Simulation summary

Crystal	Symmetry	System	Theory	Remark	Result
a shorted capacitor of polar (Pca21) Hf0.5Zr0.5O2 (001) between Mo(110) electrodes	-	8 cation planes thick, ordered alloy, bcc Mo strained to fit the film, abrupt single-domain model, polarization counted from cubic fluorite, with Sr in place of all the outermost cations and 1 O removed for each outermost cation at its top interface, polarized toward the top interface	r2SCAN+rVV10	the same calculation in HSE06 missed its lab check; the film became distorted at an interface	electron barrier (interface that the polarization points away from) 1.93 eV; electron barrier (interface that the polarization points toward) 2.55 eV; hole barrier (interface that the polarization points away from) 2.71 eV; hole barrier (interface that the polarization points toward) 2.09 eV
reaction ZrCpCl3(g) + 47/4 Al(CH3)3(g) → ZrAl3(s) + 23/4 Al(CH3)2Cp(g) + 3 AlCl(g) + 95/4 H2(g)	-	-	optB88-vdW//rev-vdW-DF2	this method missed its lab check, putting depositions too far uphill	electronic reaction energy 16.42 eV; reaction free energy with each gas at 1 bar (200 °C) 4.47 eV; reaction free energy with each gas at 1 bar (300 °C) 2.72 eV; reaction free energy with each gas at 1 bar (400 °C) 0.93 eV
A-La2O3	-	Hf-F pair (Hf_La–F_O), charge +2, on the O site with 6 La at 2.73 Å, atom: O with 1 Hf at 2.20 Å, 4 La at 2.60 to 2.80 Å and 2 O at 2.72 to 2.80 Å, 2.2 Å from the defect	r2SCAN ΔSCF	such values missed their lab check	core-level O 1s binding-energy shift (relative to the same site in the perfect crystal) 0.45 eV; core-level O 1s binding-energy shift (relative to the mean over O's sites in the perfect crystal) 0.19 eV; initial-state part of the O 1s shift (relative to the same site in the perfect crystal) 0.34 eV; final-state (screening) part of the O 1s shift (relative to the same site in the perfect crystal) 0.11 eV
short-circuited Ru(0001)/Hf0.5Zr0.5O2(111)/Ru(0001) capacitor with a polar Pca2_1 film	-	6 cation planes thick, ordered alloy, hcp Ru strained to fit the film, abrupt single-domain model, polarization counted from cubic fluorite, with Ta in place of the metal of the electrode's first plane at its top interface, polarized toward the top interface	LDA on r2SCAN+rVV10 geometries	the same calculation in HSE06 missed its lab check; the film became distorted at an interface	electron barrier (interface that the polarization points away from) 1.44 eV; electron barrier (interface that the polarization points toward) 0.97 eV; hole barrier (interface that the polarization points away from) 2.52 eV; hole barrier (interface that the polarization points toward) 3.00 eV
reaction Ru(tmm)(CO)3* → Ru(CO)3* + tmm* on Ru(10-15) precovered with 2.4 tmm per nm²	-	1.69 nm² cell, tmm: trimethylenemethane	harmonic transition-state theory on optB88-vdW//rev-vdW-DF2	the same calculation in rev-vdW-DF2 missed its lab check on clean surfaces' barriers; the barrier may be far too high, as the path may not begin at the reactant's lowest pose; may be too fast, as any rise to the separated fragments isn't counted	log10 of the reaction probability per collision from the gas (300 °C, if the layer doesn't block it) 0.0
an α-In2Se3-type monolayer of In2SSe2 (Se-In-S-In-Se from the bottom)	-	in a form that is polar, but stacked as AbBaC, on its own relaxed lattice	r2SCAN+rVV10	not checked against measurements	energy relative to the polar form 8.05 meV per 5-atom cell
alpha-quartz SiO2	-	S-Al pair (S_O–Al_Si), in its lowest form at each charge	DD-r2SCAN	the supercell may bias an open shell's anisotropy; not checked against measurements	slope of the formation energy with tensile biaxial strain in the (001) plane (charge 0) -102 meV/%; slope of the formation energy with tensile strain under uniaxial stress along [100] (charge 0, minimum over orientations) -81 meV/%; slope of the formation energy with tensile strain under uniaxial stress along [100] (charge 0, maximum over orientations) -7 meV/%
amorphous Ru72Al18C10 (a-Ru72Al18C10)	-	melt-quenched	DFT-PBEsol	some light atoms bonded to each other; a learned potential made the glass	typical distance from C to the nearest C 3.30 Å; typical distance from C to the nearest Al 2.77 Å; typical distance from C to the nearest Ru 2.01 Å; typical distance from Al to the nearest Al 2.83 Å; typical distance from Al to the nearest Ru 2.49 Å; typical distance from Ru to the nearest Ru 2.53 Å
a-In-Zn-O (cation ratio In:Zn = 2:1)	-	O atom (bonded to 3 In and 1 Zn; 3.42 Å from the defect) at interstitial H (charge -1; as H on metal; nearest metals Zn at 1.7 Å, In at 1.9 Å, Zn at 2.8 Å, Zn at 3.0 Å and Zn at 3.4 Å)	LAK on r2SCAN geometries	such values missed their lab check; a learned potential made the glass; usually not the lowest form at this charge; includes a lasting rearrangement of the glass; the sign means little, as η is near 1	quadrupole coupling C_Q of ¹⁷O 2.50 MHz
conversion of surface-bound Mo((CH3)3CN)2Cl2 into Mo(CH3C(CH2)(CH3)N)((CH3)3CN)Cl2* and an adsorbed H atom on a (110) molybdenum surface with 14.3 coadsorbed Zn atoms per nm²	-	1.75 nm² cell	RPBE//rev-vdW-DF2	the clean surface was searched harder than the layer	energy of the transition state less that on the clean surface, both relative to the gas 4.25 eV
tetragonal BaTiO3	-	substitutional Sc on the Ba site	DFT-r2SCAN	the perfect host is probably unstable at 0 K	Bader charge of the Sc atom (defect charge +1) 2.08 e
zb-GaN (F-43m) (110) free-standing film of 10 cation layers	-	indexed on a 4.5 × 4.5 × 4.5 Å cell, 2×2 cell, with 3 HF taken up on each face per 57 Å² cell	r2SCAN+rVV10	not checked against measurements	mean bond length in cation layer 1 (counted from the surface, mean of both faces) 1.882 Å; mean bond length in cation layer 2 (counted from the surface, mean of both faces) 1.946 Å; mean bond length in cation layer 3 (counted from the surface, mean of both faces) 1.950 Å; mean bond length in cation layer 4 (counted from the surface, mean of both faces) 1.948 Å; mean bond length in cation layer 5 (counted from the surface, mean of both faces) 1.948 Å
C on Si's site near the interface of nitrided SiO2 on the polar faces of 4H-SiC	-	0.9 Å into the amorphous SiO2 from interface 2, the C face, (000-1), of 4H-SiC against nitrided SiO2, at a site bonded to 1 C + 3 O	DFT-HSE06	one site in one model; its depth differs with its charge; this method missed its lab check	isotropic C-13 hyperfine coupling of the atom with the most spin (charge state +1) 95.6 MHz
B diffusion along the coincidence interface of Ru(0001) with N-terminated TiN(111)	-	matched at 16:13 surface cells, rotated by 13.9°, TiN strained by 0.3% and 0.3%	RPBE	the same calculation in r2SCAN missed its lab check; an idealized interface	activation energy including any defect formation (along [2-1-10]) 1.39 eV; activation energy including any defect formation (along [01-10]) 1.39 eV; activation energy in the easiest direction minus the bulk's -0.28 eV; activation energy in the easiest direction minus the bulk's, plus the segregation energy -1.00 eV
4H-SiC	-	O-Al pair (O_i–Al_Si), in its lowest form at each charge	DFT-r2SCAN	not checked against measurements	lowest principal value of the elastic dipole (positive if it expands the crystal) (charge -1, Fermi level at the valence band top) 10.2 eV; middle principal value of the elastic dipole (positive if it expands the crystal) (charge -1, Fermi level at the valence band top) 11.3 eV; highest principal value of the elastic dipole (positive if it expands the crystal) (charge -1, Fermi level at the valence band top) 37.5 eV
GaSb	F-43m	recoiling Ga atom, bonded to 4 Sb, 144-atom cell at 0 K, kicked along [1 1 0.17], 28° from pointing at a bonded neighbour, on a line that passes 0.5 Å from the Ga atom 4.3 Å ahead	r2SCAN molecular dynamics	-	farthest excursion of the struck atom (after a recoil of 6.91 eV) 2.91 Å; farthest excursion of the struck atom (after a recoil of 8.29 eV) 3.19 Å; farthest excursion of the struck atom (after a recoil of 9.95 eV) 3.53 Å; farthest excursion of the struck atom (after a recoil of 10.9 eV) 4.01 Å; farthest excursion of the struck atom (after a recoil of 11.9 eV) 5.50 Å
HfSiO4	I41/amd	Al on Si's site next to F on O's site, charge -1, spin 1/2, about Cs symmetry, nucleus: F with 1 Al at 1.74 Å and 2 Hf at 2.23 to 2.35 Å, part of the defect, 2.23 Å from the atom with the most spin	DFT-HSE06	this charge is never the stable one	net spin on the atom (in its Voronoi cell) 0.046 electrons; net p spin on the atom (in its PAW sphere) 0.005 electrons
rock-salt PbSe	Fm-3m	Li on Pb's site	r2SCAN+rVV10 with HSE06 band edges	this method missed its lab check	highest stable charge 0.00 e; lowest stable charge -1 e
sapphire (Al2O3)	-	Si-Ca pair (Si_Al–Ca_Al), charge +1, spin 1/2, about C1 symmetry, nucleus: Al with 6 O at 1.80 to 2.01 Å, 2.0 Å from the atom with the most spin	PBEsol on HSE06 geometries	the isotropic part lacks core polarization	isotropic ²⁷Al hyperfine coupling a -12.0 MHz; axial ²⁷Al hyperfine coupling b (A∥ = a + 2b) 0.64 MHz
O vacancy near the amorphous La2O3/amorphous SiO2 interface	-	4.4 Å into the amorphous SiO2 from interface 1, at a site bonded to 2 Si	DFT-HSE06	one site in one model; includes a wider rearrangement of the stack; not converged with the cell's size; an unsure charge correction; this method missed its lab check	vertical level above valence band of amorphous La2O3 (charge +2 to +1) 4.63 eV; relaxation energy after the vertical transition (charge +2 to +1) 2.53 eV; vertical level above valence band of amorphous La2O3 (charge +1 to +2) 0.20 eV; relaxation energy after the vertical transition (charge +1 to +2) 1.90 eV; mass-weighted displacement ΔQ between the charge states (+2/+1) 4.2 amu^½ Å
bare MgO(100)	-	W atom (in F5W; bonded to 5 F, and to 2 O of the surface) of the adsorbed product of the step WF6 → WF5* + F*, coverage 0.71 per nm²	r2SCAN on r2SCAN+rVV10 geometries	the product may have lower forms	Bader charge of W (ground state) 3.23 e
F_O in low-density a-InGaZnO4 (5.53 g/cm³)	-	at an O site originally bonded to Ga at 1.90 Å, Zn at 2.02 Å, In at 2.11 Å, Zn at 2.12 Å, Fermi level at the conduction band minimum, against ½F2 and ½O2	HISS	a learned potential made the glass; not checked against measurements; one site in one model; it settled at another place or with other bonds	formation energy (charge +1) -0.82 eV
gas-phase oxygen transfer Ir(Me-amd)(CO) + N2O → IrO(Me-amd)(CO) + N2	-	Me-amd: N,N'-dimethylacetamidinate	PBE0-D3(BJ)//ωB97X-D3(BJ)	the same calculation in ωB97M-V missed its lab check on transition metals' reaction enthalpies; strong spin-orbit coupling is left out	reaction enthalpy at 298 K -197.8 kJ/mol
ordered GeSe0.75S0.25	P-1	interstitial Ru, an ordered alloy	DFT-HSE06	-	distance from the Ru atom to its nearest neighbour, Ge (charge +2) 2.35 Å; distance from the Ru atom to its nearest neighbour, Ge (charge +1) 2.37 Å; distance from the Ru atom to its nearest neighbour, Ge (charge 0) 2.36 Å; distance from the Ru atom to its nearest neighbour, S (charge -1) 2.33 Å; distance from the Ru atom to its nearest neighbour, S (charge -2) 2.31 Å
H-terminated Si0.5Ge0.5(100)-(2×1), one H per dimer atom, with F replacing H at 4.9 nm⁻²	-	recoil ejection of SiF2 from the surface, kick along the outward normal to the group SiF2 as a whole, which has 2 Si-Si bonds to the surface and whose Si lies 3.01 Å below the highest atom, 1.22 nm² cell at 0 K, one trajectory after a recoil of 5.502 eV	r2SCAN molecular dynamics	-	largest displacement in the slab (as the SiF2 comes clear) 0.63 Å
pristine Ir(111)	-	band of the umbrella of CH3 bonded to Ga (2 modes per cell) at the reacting site after the step GaMe3 → GaMe2* + Me*, 1.0 nm² cell	r2SCAN+rVV10	such values missed their lab check in r2SCAN+rVV10; the product may have lower forms	harmonic wavenumber (intensity-weighted mean) 1164 cm-1; harmonic wavenumber with D in place of H 895 cm-1
NbN	Fm-3m	in shear on (001) along [100], other stresses relaxed	DFT-r2SCAN	in r2SCAN the structure is unstable, or nearly so, even before it's strained	strain energy (at 11.4% shear strain) 30.7 meV/atom; strain energy (at 11.8% shear strain) 32.7 meV/atom; strain energy (at 12.2% shear strain) 34.7 meV/atom; strain energy (at 14% shear strain) 41.5 meV/atom
hydroxylated wurtzite ZnO(0001) (5.6 bridging OH/nm²)	-	surface Zn atom (bonded to 3 O, and to P of the adsorbate; 1.4 Å below the adsorbate-free surface's top heavy atom) beside intact adsorbed PH3, coverage 0.92 per nm²	PBEsol ΔSCF on r2SCAN+rVV10 geometries	its lab check passed, but had no case like this; the slab has an unscreened polarization field; the slab's own field lowers the top's lines by roughly 0.2 eV against the substrate's; a bond of the surface opens	core-level Zn 2p3/2 binding-energy shift (relative to the substrate's own line) 0.42 eV
amorphous InGaZnO_x (In/Ga/Zn molar ratio 10/1/1)	-	In atom (with a share of the trapped electrons; neighbours O at 2.15, 2.21, 2.27, 2.36 and 2.36 Å; nearest metal In at 2.74 Å; 2.72 Å from the defect) at interstitial H (charge -1; as a hydroxyl; nearest metals Ga at 2.4 Å, In at 2.6 Å, In at 2.7 Å, In at 2.7 Å and In at 3.2 Å)	LAK on r2SCAN geometries	such values missed their lab check, which had only other elements; a learned potential made the glass; metals trap two of the electrons, and in HSE06 such forms are almost never as stable as charge +1; includes a lasting rearrangement of the glass	quadrupole coupling C_Q of ¹¹⁵In 189 MHz; field-gradient asymmetry η 0.59
Si2N2O	-	recoiling N atom, sinoite structure, axes c < b < a, bonded to 3 Si, 200-atom cell at 0 K, kicked along [0.71 -0.33 1], 32° from pointing at a bonded neighbour, on a line that passes 0.9 Å from the Si atom 1.4 Å ahead	r2SCAN molecular dynamics	this method missed its lab check in oxides; from the kinematics of one head-on collision with a free atom	minimum Xe ion energy to give the threshold recoil (for any lasting damage) 81.5 eV; minimum electron energy to give the threshold recoil (for any lasting damage) 157 keV
the aqueous cleavage of the Ge-Ge bond of GeH-Ge at a corner of a ten-atom cage cut from germanium and capped with H, as on a (111) face (a cluster model of germanium) by F⁻	-	3 further explicit waters, etchant at 1 mol/L, an alternative to the lowest path found, direct path with no adduct	PBE0-D3(BJ)/SMD//B3LYP-D4	this method missed its lab check; rough, as a constrained structure stands in for a saddle; ωB97M-V's barriers for Ge and SiGe are far above those from measured etch rates	Gibbs energy barrier at 25 °C (largest rise from the reactants or any minimum reached first) 172.9 kJ/mol
GeO2 on Ge(001)	-	O atom (bonded to 1 H at 0.98 Å and 2 Ge at 1.89 to 2.04 Å; bonded to the added H; 0.5 Å into the amorphous GeO2 from the interface) at interstitial H (charge +1; 0.1 Å into the amorphous GeO2 from the interface) in a stack	DFT-HSE06	one small model of the interface	intrinsic-atomic-orbital (IAO) charge of O (ground state) -0.74 e